Mo2ZrSe6, sheet by PET-OMAD-S (machine-learned potential) → formation energy per atom -0.76 eV per atom